Computed values

We ran rev-vdW-DF2 on an ordered monolayer of the thiol C11H24S (R-SH → RS* + ½ H2, R = undecyl) on clean Co(0001) single-crystal surface (4.76 molecules per square nanometre, with 1 in the computational cell) (remark: not checked against measurements; uncertain by about 0.2 μB) and found that its change in spin moment of the ferromagnetic slab upon adsorption is -0.7 μB per molecule.